BiRuFe2O6 in R3 (at 5 GPa) was studied in r²SCAN (remark: not the ground state), where its near-Fermi-level density of states (DOS, window half-width ≈ 0.2 eV) equals 0.528 states/eV per atom, its electron spin polarization in an energy window around EF equals -68.23 % and its maximum local spin moment equals 3.796 μ_B.

the tantalum phosphide TaP in P-6m2, #187 (keeping the MoP lattice) was studied in GGA-PBEsol, where its near-Fermi-level density of states (DOS, window half-width ≈ 0.2 eV) equals 0.151 states/eV per atom, its average vF equals 4.744 10⁵ m/s, its isotropically averaged Drude plasma energy equals 2.522 eV, its ħω_p,ab equals 2.284 eV, its intraband plasma frequency ωp (E ∥ c) equals 2.941 eV and its bulk resistivity × MFP, directional mean equals 39.23 10⁻¹⁶ Ω m².

Within LDA, NbO2 in I41/amd (-1.5% biaxial strain in the (110) plane, other dimensions held) is found to have a near-Fermi-level density of states (DOS, window half-width ≈ 0.2 eV) of 0.219 states/eV per atom, an energy relative to the unstrained structure of 7.128 meV atom⁻¹ and an average in-plane stress (tensile positive) of -7.028 GPa.

Within rSCAN, intermetallic Al3Pt in Pm-3m, #221 is found to have a near-Fermi-level density of states (DOS, window half-width ≈ 0.2 eV) of 0.420 states/eV per atom and an average vF of 6.868 10⁵ m/s.

Within GGA-PBE, RbSn2PCl6 in P4/mmm, #123 is found to have a near-Fermi-level density of states (DOS, window half-width ≈ 0.2 eV) of 1.536 states/eV per atom.

TiWCP in P-6m2, #187 (+1% [0001] uniaxial strain) was studied in GGA-PBE, where its near-Fermi-level density of states (DOS, window half-width ≈ 0.2 eV) equals 0.411 states/eV per atom, its energy relative to the unstrained structure equals 0.927 meV atom⁻¹ and its stress along the uniaxial loading direction (positive for tension) equals 2.443 GPa.

Within LDA, the palladium silicide PdSi in P213, #198 is found to have a near-Fermi-level density of states (DOS, window half-width ≈ 0.2 eV) of 0.313 states/eV per atom.

Within GGA-PBEsol, ZrTaSi4 in Amm2 is found to have a near-Fermi-level density of states (DOS, window half-width ≈ 0.2 eV) of 0.447 states/eV per atom.

Within GGA-PBE, AuGaSeTe in P3m1 (at 2 GPa) is found to have a near-Fermi-level density of states (DOS, window half-width ≈ 0.2 eV) of 0.213 states/eV per atom and an average vF of 2.863 10⁵ m/s.

Within PBE+D3(BJ), WReSe4 in Cm (+0.8% biaxial strain in the (100) plane) is found to have a near-Fermi-level density of states (DOS, window half-width ≈ 0.2 eV) of 0.400 states/eV per atom, an energy relative to the unstrained structure of 1.386 meV atom⁻¹ and an average in-plane stress (tensile positive) of 1.322 GPa.

Within PW91, NaZn2 in P6/mmm (at 8 GPa) is found to have a near-Fermi-level density of states (DOS, window half-width ≈ 0.2 eV) of 0.271 states/eV per atom.

Within GGA-PBE, the potassium tin oxide KSnO3 in P4mm, #99 (shear strain of +5.4% between the [100] and [001] directions) is found to have a near-Fermi-level density of states (DOS, window half-width ≈ 0.2 eV) of 0.986 states/eV per atom, an energy relative to the unstrained structure of 3.083 meV atom⁻¹ and a stress in shear of 1.051 GPa.

VTaCSi in R3m (-1% uniaxial strain along [0001]) was studied in LAK, where its near-Fermi-level density of states (DOS, window half-width ≈ 0.2 eV) equals 0.852 states/eV per atom and its average vF equals 3.693 10⁵ m/s.

the magnesium cobalt copper carbide Mg2Co3Cu3C2 in P-4m2, #115 (at 5 gigapascals) was studied in GGA-PBEsol, where its near-Fermi-level density of states (DOS, window half-width ≈ 0.2 eV) equals 0.586 states/eV per atom.

Within GGA-PBE, LaSe in Fm-3m (on the lattice of LaS) is found to have a near-Fermi-level density of states (DOS, window half-width ≈ 0.2 eV) of 0.543 states/eV per atom and an average vF of 7.374 10⁵ m/s.

Within LDA, NbCrN2 in P4/mmm (-1.5% uniaxial strain along [100]) is found to have a near-Fermi-level density of states (DOS, window half-width ≈ 0.2 eV) of 0.454 states/eV per atom, an average vF of 5.912 10⁵ m/s, an electron spin polarization in an energy window around EF of 0.02 % and a maximum local spin moment of 1.976 μ_B.